Simulation summary

crystal; space group; case; functional; remark; result; experimental value
LaSiTe3; #14; -; a photovoltaic cell's simulation (drift-diffusion, with HSE06's gap and AMSET on r2SCAN's bands); -; "power conversion efficiency under lamp illumination 12.3 %; fill factor under lamp illumination 78 %; Isc per watt of incident lamp light 186 mA/W; Voc under lamp light 0.85 V"; -
SrAuGa intermetallic; #44; -; r2SCAN; -; B0 53 GPa; -
Mg3TeSe2; #9; (101) facet; r2SCAN+rVV10; -; specific surface energy 0.56 J/m²; -
YCoGe2 (yttrium cobalt germanide); #63; -; r2SCAN; -; "mass per unit volume 6.95 g/cm^3; energy above the lowest-energy combination of other phases 2 meV per atom; energy of cohesion 4.76 eV/atom; electronic DOS g(EF) 0.43 per eV per atom"; -
L12 Pt3In; Pm-3m; -; r2SCAN; -; computed electronic band gap 0.00 eV; band gap 0 eV (Cu3Au type, a metal, no gap)
CaPt2Si (calcium platinum silicide); #180; (11-22) facet; r2SCAN; -; specific surface energy 1.35 J/m²; -
HgIn2Te2 (mercury indium telluride); #72; -; r2SCAN; -; cell volume per atom 34.3 Å³/atom; -
MgInCl3 (magnesium indium chloride); #194; (21-31) facet; r2SCAN+rVV10; -; specific surface energy 0.25 J/m²; -
LaNi2H6; P6/mmm; -; r2SCAN; -; magnetic moment 0.00 μB per atom; -
manganese monogermanide; #194; (10-10) facet; r2SCAN; -; vacuum work function 4.72 eV; -
Dy3Ir7B2 (dysprosium iridium boride); #166; (01-12) facet; r2SCAN; -; specific surface energy 2.11 J/m²; -
Mn2Pd5Zn intermetallic; #55; (001) facet; r2SCAN; -; specific surface energy 1.65 J/m²; -
LuNiGa intermetallic; #62; -; r2SCAN; -; "mass per unit volume 10.01 g/cm^3; energy above the lowest-energy combination of other phases -33 meV per atom; energy of cohesion 4.61 eV/atom; electronic DOS g(EF) 0.55 per eV per atom"; -
CuRhTe4 (copper rhodium telluride); #14; -; r2SCAN0; -; magnetic moment 0.00 μB per atom; -
WMn2B4 (tungsten manganese boride); #71; -; r2SCAN; -; "maximum on-site magnetic moment 2.16 Bohr magnetons; magnetisation μ0M 0.82 T; spin polarization ratio at the Fermi energy (absolute value) 29 %; ferromagnetic stabilization energy relative to the lowest competing magnetic order 19 meV per magnetic atom"; -
Ti4O3N; #221; -; r2SCAN; -; B0 229 GPa; -
MAX-phase V2GeC; -; (10-11) facet; r2SCAN; -; specific surface energy 2.05 J/m²; -
Al2Se2S; Cc; -; r2SCAN; -; cell volume per atom 24.4 Å³/atom; -
Y5Au2; C2/c; (30-1) surface; r2SCAN; -; vacuum work function 3.10 eV; -
CuVF6 (copper vanadium fluoride); #2; -; r2SCAN+U; -; "maximum on-site magnetic moment 0.81 Bohr magnetons; magnetisation μ0M 0.00 T; ferromagnetic stabilization energy relative to the lowest competing magnetic order -16 meV per magnetic atom"; -
AgGaAl4S8 (silver gallium aluminum sulfide); #111; -; r2SCAN; -; magnetic moment 0.00 μB per atom; -
InAsTe3; P21/m; -; r2SCAN+rVV10; -; heat of formation -0.19 eV/atom; -
ZrSiPo; #129; -; r2SCAN+rVV10; -; "mass per unit volume 7.56 g/cm^3; energy above the lowest-energy combination of other phases -4 meV per atom; energy of cohesion 5.12 eV/atom; electronic DOS g(EF) 0.25 per eV per atom"; -
Y3CuSnSe7 (yttrium copper tin selenide); #173; (11-22) facet; r2SCAN; may be polar; specific surface energy 0.59 J/m²; -
Ti3SnN (titanium tin nitride); #63; -; PBEsol+DMFT at 600 K with a fixed double counting, paramagnetic; -; "PM-state E_gap (DMFT) 0.0 eV; correlation-induced mass enhancement calculated with DMFT 1.23; γ per formula unit (DMFT) 9.8 mJ/(mol K²); largest single-axis instantaneous local moment from dynamical mean-field theory 1.60 Bohr magnetons; largest long-time local moment (z component, paramagnetic DMFT) 0.17 Bohr magnetons"; -
Pt5AlP (platinum aluminum phosphide); #123; -; r2SCAN; -; B0 241 GPa; -
MnAlB (manganese aluminum boride); #63; -; r2SCAN; -; B0 129 GPa; -
LiMnH3 (lithium manganese hydride); #59; -; r2SCAN; -; "mass per unit volume 3.04 g/cm^3; energy above the lowest-energy combination of other phases -11 meV per atom; energy of cohesion 2.59 eV/atom; electronic DOS g(EF) 0.15 per eV per atom"; -
SrCrN2 (strontium chromium nitride); #14; -; PBE0; -; "maximum on-site magnetic moment 1.42 Bohr magnetons; magnetisation μ0M 0.00 T; ferromagnetic stabilization energy relative to the lowest competing magnetic order -118 meV per magnetic atom"; -
ScHf3N4; R-3m; -; r2SCAN; -; magnetic moment 0.00 μB per atom; -
CuGeSiP3; #9; -; r2SCAN; -; magnetic moment 0.00 μB per atom; -
InGaAsP; #160; -; r2SCAN+rVV10; -; "mass per unit volume 5.03 g/cm^3; energy above the lowest-energy combination of other phases 88 meV per atom; energy of cohesion 3.42 eV/atom"; -